formula	symmetry	case	method	remark	result
(001) rocksalt barium monoxide surface	-	13.7 Å film	LDA	doubtful: it includes the strain energy of another functional's geometry	γ_surf 0.48 J m⁻²
C1 Ca2 Si3	R32, No. 155	B-on-C substitution, 1 in 4	PBEsol	-	electronic density of states near the Fermi level (within about 0.4 eV) 0.262 states/eV per atom
Ce1 Cu5 La1 Ni5	Amm2, No. 38	-	SevenNet-0 (machine-learned potential)	-	volume 14.6 Å3/atom
ilmenite-type zinc metatitanate	R3̄, No. 148	Sb-on-Ti substitution, 1 in 8	r2SCAN	-	cell length a 5.109 Å; unit-cell edge length c 13.88 Å; average distance from the dopant site to its 6 nearest neighbors 2.007 Å; atomic volume change ΔΩ/Ω_0 1.525 %